{"formula": "aqueous oxidation of the Si-Si bond of SiH(OSiH3)(SiH3)-SiH3 (a cluster model of silicon's native oxide) by H2SO5", "case": "3 further explicit waters, etchant at 1 mol/L, its parts already together, multistep oxidation", "xc": "r²SCAN-D4/SMD//B3LYP-D4", "remark": "this method missed its lab check", "Gibbs energy barrier at 25 °C (largest rise from the reactants or any minimum reached first) [kJ/mol]": 101.1, "log10 of the Eyring rate per bond in s⁻¹ (25 °C, 1 mol/L of preassociated etchant)": -4.9}
{"formula": "interstitial Sc atom in organosilicate glass (SiCOH) with a single methyl group per Si", "case": "Fermi level at mid-gap", "xc": "r²SCAN+rVV10 on r²SCAN geometries", "remark": "not checked against measurements; the glass is a bond-switching model; a higher charge may be more stable", "most stable charge state [e]": 1}
{"formula": "GaN", "sg": "#186", "case": "Se_N at a c-type screw threading dislocation, Burgers vector [0001], line along [0001], lowest core structure found, one defect per 10.4 Å of line", "xc": "dielectric-dependent r²SCAN hybrid on r²SCAN geometries", "remark": "the same calculation in r2SCAN missed its lab check in Si", "binding energy to the dislocation (positive if they attract, charge +1) [eV]": 2.23}
{"formula": "cubic CdTe", "case": "substitutional Ru on the Cd site (RuCd)", "xc": "DD-RSH-CAM", "zero phonon line (hole capture at charge -1) [eV]": 1.26, "relaxation energy (hole capture at charge -1) [eV]": 0.14, "emission peak if radiative (hole capture at charge -1) [eV]": 1.13, "emission width at 300 K (hole capture at charge -1) [eV]": 0.20}
{"formula": "rutile GeO2", "sg": "P42/mnm", "case": "N on O's site next to N on O's site, charge -1, spin 1/2, about C1 symmetry, nucleus: N with 3 Ge at 1.82 to 1.83 Å, part of the defect, 2.7 Å from the atom with the most spin", "xc": "HSE", "net p spin on the atom (in its PAW sphere) [electrons]": 0.061}
{"formula": "Ni(tmeda)Cl2 adsorbed on Al-terminated NiAl(100)", "case": "tmeda: tetramethylethylenediamine", "xc": "optB88-vdW//rev-vdW-DF2", "remark": "the same calculation in rev-vdW-DF2 missed its lab check on binding energies; some starts fell apart, so it may be short-lived", "harmonic free energy of adsorption at 10 Pa (200 °C) [eV]": -3.95, "harmonic free energy of adsorption at 10 Pa (300 °C) [eV]": -3.67, "harmonic free energy of adsorption at 10 Pa (400 °C) [eV]": -3.39}
{"formula": "MoO(OH)Br2* → MoOBr2* + OH* on Si-terminated Mo5Si3(110)", "xc": "rev-vdW-DF2", "remark": "this method puts whole depositions too far uphill", "reaction energy (each species adsorbed separately) [eV]": -0.23}
{"formula": "ZnMgO2", "sg": "#26", "case": "substitutional Ta on the Zn site (TaZn), an ordered alloy", "xc": "HSE", "remark": "a lower state may be missing", "zero phonon line (hole capture at charge +2) [eV]": 3.11, "relaxation energy (hole capture at charge +2) [eV]": 0.46, "mean phonon energy (hole capture at charge +2) [meV]": 58, "lower bound on the Huang Rhys factor (hole capture at charge +2)": 7.9, "classical barrier to nonradiative capture (hole capture at charge +2) [eV]": 3.79, "emission peak if radiative (hole capture at charge +2) [eV]": 2.65}
{"formula": "gaseous WCl3Br2", "case": "name: dibromotrichlorotungsten", "xc": "binary-encounter-Bethe (BEB) theory on G0W0 levels//ωB97X-D3(BJ)", "remark": "not checked against measurements", "total electron-impact ionization cross section at 70 eV [Å²]": 23.7, "total electron-impact ionization cross section at 100 eV [Å²]": 22.5, "total electron-impact ionization cross section at 200 eV [Å²]": 17.1, "total electron-impact ionization cross section at 500 eV [Å²]": 9.73, "total electron-impact ionization cross section at 1000 eV [Å²]": 5.81}
{"formula": "TiSi2", "sg": "Fddd", "case": "free-standing 0.87 nm thick (111) film, with a the shortest axis and c the longest, 14 atomic layers, both faces Si-terminated and cut 0.28 Å above the next Si layer, with 4.4 H atoms/nm² adsorbed in an ordered layer on the top face", "xc": "r²SCAN", "relaxed interlayer spacing (layers 1 and 2 from the top) [Å]": 0.366, "relaxed interlayer spacing (layers 2 and 3 from the top) [Å]": 1.074, "relaxed interlayer spacing (layers 3 and 4 from the top) [Å]": 0.085}
{"formula": "amorphous In-Ga-O with In:Ga = 1:5", "case": "O atom (bonded to 1 In and 2 Ga; 2.99 Å from the defect) at an O vacancy holding one H (charge +1; as H on metal; the missing O was bonded to 1 In and 2 Ga; nearest metals Ga at 1.8 Å, In at 2.3 Å, Ga at 3.0 Å, Ga at 3.6 Å and Ga at 3.7 Å)", "xc": "r²SCAN", "remark": "such values missed their lab check; a learned potential made the glass; includes a lasting rearrangement of the glass", "quadrupole coupling C_Q of ¹⁷O [MHz]": 5.04, "field-gradient asymmetry η": 0.28}
{"formula": "TaN", "sg": "P-6m2", "case": "Ca migration by the vacancy mechanism, on Ta's site, paired with a vacancy of Ta, rich limits set by the pure elements or spontaneous vacancies, ignoring other compounds", "xc": "PBEsol on r²SCAN geometries", "remark": "the same calculation in r2SCAN missed its lab check; a structure wasn't relaxed in its final electronic state; diffusion in real samples may be far faster", "activation energy of diffusion with equilibrium vacancies (Ta-rich) [eV]": 6.69, "activation energy of diffusion with equilibrium vacancies (N-rich) [eV]": 4.02}
{"formula": "a Ge vacancy near the interface of SiO2 on Ge(001)", "case": "2.0 Å into the Ge from interface 1, at a site bonded to 4 Ge", "xc": "r²SCAN", "remark": "one site in one model; one charge is only metastable; not converged with the cell's size; the same calculation in HSE06 missed its lab check", "transition level above valence band of Ge (0/-1) [eV]": -0.06, "transition level above valence band of Ge (0/-2) [eV]": -0.06, "transition level above valence band of Ge (-1/-2) [eV]": -0.06, "transition level above valence band of Ge (-2/-3) [eV]": 0.79, "transition level above valence band of Ge (-3/-4) [eV]": 1.66}
{"formula": "amorphous-phase Ga2O3", "case": "O atom (bonded to 3 Ga; 3.10 Å from the defect) at an O vacancy with one H 2.3 Å away (charge -1; as H on metal; the missing O was bonded to 3 Ga; the metals nearest to the vacant site are Ga at 1.0 Å, Ga at 1.7 Å, Ga at 3.0 Å, Ga at 3.5 Å and Ga at 3.6 Å)", "xc": "r²SCAN", "remark": "not checked against measurements; a learned potential made the glass; metals trap two of the electrons; includes a lasting rearrangement of the glass; without the cell's charged background, about 0.2 eV higher per unit of positive charge; with the core hole its sign may differ", "initial-state O 1s binding-energy shift (relative to its element's mean in the defect-free film) [eV]": -0.36, "initial-state O 1s binding-energy shift (relative to the same atom without the defect) [eV]": -0.35}
{"formula": "an antiparallel bilayer of Sb2Te3 in AbCaB CbAcB stacking", "case": "sites lettered from the bottom, anions in capitals", "xc": "HSE06 on r²SCAN+rVV10 geometries", "remark": "not checked against measurements", "mean electrostatic potential at the upper layer's atoms minus the lower's [mV]": 43.1}
{"formula": "amorphous Ga-Zn-O with Ga:Zn = 1:5", "case": "O atom (bonded to 4 Zn at 1.88 to 2.08 Å) (the lower in coupling of 2 such), defect-free, quenched sample 4", "xc": "r²SCAN", "remark": "such values missed their lab check; a learned potential made the glass", "quadrupole coupling C_Q of ¹⁷O [MHz]": 2.72, "field-gradient asymmetry η": 0.34}